Computed values

## Mg3Pt4Ag2Ga2Bi (I4/mmm)
DFT (r2SCAN) results
V/N: 17.2 Å³/atom

## La10O10TeSe4 (P-3m1)
DFT (r2SCAN) results
V/N: 21.2 Å³/atom

## TaReO6 (Pc), interstitial Ag
DFT (r2SCAN) results
remark: may include the filling of a band
E_b of one added Ag atom: -0.11 eV

## W2MnKO8 (P-1)
DFT (r2SCAN) results
bulk modulus B_0: 78 GPa

## (11-21) IrLi3 surface (P-6m2)
r2SCAN+rVV10 results
surface formation energy: 0.88 J m⁻²

## ordered Ge0.5Si0.5 (I-4m2)
DFT (r2SCAN) results
magnetic moment: 0.00 Bohr magnetons per atom

## Zr7CoBr6 (R-3)
DFT (r2SCAN) results
magnetic moment: 0.00 Bohr magnetons per atom

## W4Nb9NaSe2 (P4/mmm)
DFT (r2SCAN) results
bulk modulus B_0: 141 GPa